| Compound | Case | Theory | Remark | C_Q (e²qQ/h) of ¹⁷O [MHz] |
|---|---|---|---|---|
| amorphous indium zinc oxide with an atomic In:Zn ratio of 1:1 | O atom (bonded to 4 In at 2.08 to 2.28 Å), sample 3, generated by quenching, no defect introduced | HSE06 on r2SCAN geometries | such values missed their lab check; a learned potential made the glass | 2.49 |
| amorphous mixed oxide of indium, gallium and zinc in the atomic proportions 2:1:1 | O atom (bonded to 1 In, 1 Ga and 1 Zn; 3.36 Å from the defect) at an O vacancy (charge +2; the missing O was bonded to 3 In; nearest metals In at 2.2 Å, In at 2.5 Å, Ga at 2.7 Å, Zn at 2.7 Å and Zn at 2.8 Å) | LAK on r2SCAN geometries | such values missed their lab check; a learned potential made the glass; includes a lasting rearrangement of the glass | 5.34 |